According to PBEsol, GaBPAs [R3m, No. 160] has a formation energy from the elements of 0.02 eV per atom.
According to WC, KNiGaF6 [P312] (spins up-up-down) has a calculated E_gap of 1.77 eV.
At the PBEsol level, Zn₃Pb₂Mg₂S₇ [Cm, No. 8] shows an average volume per atom of 23.3 Å³/atom.
At the r²SCAN level, TaHf₂Ge₆ [C222, No. 21] shows an average volume per atom of 17.0 Å³/atom.
According to AM05, double perovskite barium zinc tungstate (on the lattice of Sr2ZnWO6) (remark: doubtful) has a directional harmonic mean hole mass ⟨1/mh*⟩⁻¹ of 0.753 m_0.
According to LAK, ordered Al₀.₅Ga₀.₅Br₃ [Fm3̄m, No. 225] has an electronic DOS in a window of about ±0.2 eV centered on the Fermi energy of 0.393 states/eV per atom.
According to HSE06, Ga₄As₃N [Pm3̄m, No. 221] (remark: doubtful) has an electronic DOS in a window of about ±0.2 eV centered on the Fermi energy of 0.377 states/eV per atom.
At the LDA level, UB₂C [R3̄m, No. 166] shows an electronic DOS in a window of about ±0.4 eV centered on the Fermi energy of 1.048 states/eV per atom, a degree of spin polarisation around EF of 18.11 % and a largest local magnetic moment (spin contribution) of 1.196 μB.
As measured, unstrained TiO2 (anatase, I41/amd) has a smallest direct gap of 3.5 eV. According to DD-RSH-CAM, anatase (titanium dioxide) (+1.12% shear strain between [001] and [100]) has a calculated lowest direct bandgap of 4.950 eV.
According to SevenNet-0 (machine-learned potential), InBiTeSe [R3m, No. 160] (remark: doubtful: it relaxed to a cell whose proportions differ from the given one's by over 8%) has an elastic stiffness constant C44 of 15.51 GPa, a Hill-averaged Poisson ratio of 0.331, a speed of sound (longitudinal, polycrystalline) of 2.511 km/s, a transverse sound velocity vt of the polycrystalline aggregate of 1.262 km/s and a ΘD (elastic) of 131.2 K.
According to rev-vdW-DF2, CdSbO₂F [P2₁/m, No. 11] (+1% uniaxial strain along [010]) has a conduction-band effective mass of 1.23 m_0.
According to r²SCAN, VTiCdO₄ [Cm, No. 8] has an average volume per atom of 11.1 Å³/atom.